Calculated properties

| formula | symmetry | case | method | remark | result |
|---|---|---|---|---|---|
| tetragonal niobium monophosphide | #109 | -2% biaxial strain in the (110) plane | DFT (PBEsol) | - | energy relative to the unstrained cell 19.32 meV/atom; mean in-plane stress, positive in tension -10.09 GPa |
| tetragonal Sr2TiSnO6 | #87 | -0.5% biaxial strain in the (001) plane | rigid-ion Morse (force field) | doubtful | energy relative to the unstrained cell 0.551 meV/atom; mean in-plane stress, positive in tension -1.352 GPa |
| half-Heusler titanium cobalt antimonide | #216 | -3% biaxial strain in the (111) plane, other dimensions held | revPBE | - | energy relative to the unstrained cell 32.84 meV/atom |
| thortveitite-type magnesium diarsenate | #12 | +2% uniaxial strain along [100] | DFT (PBE) | - | energy relative to the unstrained cell 1.347 meV/atom; uniaxial stress, positive in tension 1.851 GPa |